Simulation summary

(101) surface of α-cristobalite SiO2 bearing 2.4 trimethylsiloxy and 2.4 OH groups per square nanometer, C atom (in C3H6O; bonded to 3 H and C; one of 2 alike) of reacted acetone (turned into C4H9O (with CH3 from the slab, on Si)), coverage 0.61 × 10¹⁴ cm⁻²; r2SCAN+rVV10 (remark: one of several forms of this termination; other products may be lower); d(C–H) 1.09 angstrom; C–C bond length 1.52 angstrom; height h above the top non-H atom of the adsorbate-free slab -1.2 angstrom